{"formula": "rock-salt ThC(001) slab", "case": "7.9 Å thin film", "xc": "rMS-RPBEl", "electron work function [eV]": 2.63}
{"formula": "Sc4TiN5", "sg": "I4/mmm", "case": "(110) surface, 8.8 Å film", "xc": "optB88-vdW", "electron work function [eV]": 2.99}
{"formula": "AlAu2Hf(10-10) slab", "sg": "No. 194", "case": "3.8 Å thin film", "xc": "r2SCAN+SOC", "electron work function [eV]": 4.14}
{"formula": "Ag8In2Sn", "sg": "C2/m", "case": "(100) surface, 14.3 Å film", "xc": "HSE06 hybrid DFT", "electron work function [eV]": 4.13}
{"formula": "AlAu2", "case": "thin (110)-oriented layer, thickness ~8 Å, Ga replacing the outermost Al atoms", "xc": "r2SCAN meta-GGA", "electron work function [eV]": 4.66}
{"formula": "La5Sn2Ge", "sg": "Pbam", "case": "(010) surface, 19.0 Å film", "xc": "r2SCAN+rVV10", "electron work function [eV]": 2.67}
{"formula": "AuCoHf2(100) slab", "sg": "No. 11", "case": "10.0 Å thin film", "xc": "HSE06 hybrid DFT", "electron work function [eV]": 4.33}
{"formula": "IrMg2Si2(100) slab", "sg": "No. 127", "case": "6.2 Å thin film", "xc": "r2SCAN meta-GGA", "electron work function [eV]": 3.52}
{"formula": "Sc4AsTe3(100) slab", "sg": "No. 139", "case": "8.5 Å thin film", "xc": "DFT (PBEsol)", "electron work function [eV]": 3.32}
{"formula": "FeCr3(0001) slab", "sg": "No. 166", "case": "5.6 Å thin film", "xc": "DFT (PBEsol)", "remark": "doubtful", "electron work function [eV]": 4.01}
{"formula": "RuTi2(100) slab", "sg": "No. 139", "case": "6.1 Å thin film", "xc": "r2SCAN+rVV10", "electron work function [eV]": 3.76}
{"formula": "Sr3Au4Al2", "sg": "C2/m", "case": "(010) surface, 9.1 Å film", "xc": "HISS", "electron work function [eV]": 3.20}
{"formula": "Ni6SnSe2", "sg": "I4mm", "case": "(100) surface, 3.6 Å film", "xc": "r2SCAN meta-GGA", "electron work function [eV]": 4.56}
{"formula": "Sc3Se", "case": "thin (001)-oriented layer, thickness ≈ 8 Å", "xc": "AM05", "electron work function [eV]": 2.22}
{"formula": "CuNiY(100) slab", "sg": "No. 51", "case": "10.0 Å thin film", "xc": "optPBE-vdW", "electron work function [eV]": 3.85}
{"formula": "ZnRhIrSi(110) slab", "sg": "No. 216", "case": "10.4 Å thin film", "xc": "BEEF-vdW", "electron work function [eV]": 5.20}
{"formula": "BiIn2SbTe6", "sg": "Pm", "case": "sheet, 2 layers", "xc": "DFT-LDA", "remark": "doubtful", "electron work function [eV]": 4.95}
{"formula": "NiTe(11-20) slab", "sg": "No. 160", "case": "10.3 Å thin film", "xc": "r2SCAN+rVV10+SOC", "electron work function [eV]": 4.79}
{"formula": "WYC2(110) slab", "sg": "No. 62", "case": "7.2 Å thin film", "xc": "DFT (PBEsol)", "electron work function [eV]": 3.80}
{"formula": "TiNi2Cu", "sg": "Pmmn", "case": "(001) surface, 8.7 Å film", "xc": "r2SCAN meta-GGA", "electron work function [eV]": 4.25}
{"formula": "PtHfSi2(010) slab", "sg": "No. 31", "case": "17.1 Å thin film", "xc": "r2SCAN+rVV10", "electron work function [eV]": 3.91}
{"formula": "WIr", "sg": "P4/mmm", "case": "(110) surface, 5.8 Å film", "xc": "DFT (PBEsol)", "electron work function [eV]": 4.87}
{"formula": "Nb3Ti3Ge2Si(10-10) slab", "sg": "No. 189", "case": "17.7 Å thin film", "xc": "r2SCAN meta-GGA", "electron work function [eV]": 4.11}
{"formula": "InTe", "case": "neutral In vacancy in a sheet, 36-atom cell", "xc": "r2SCAN meta-GGA", "electron work function [eV]": 5.44}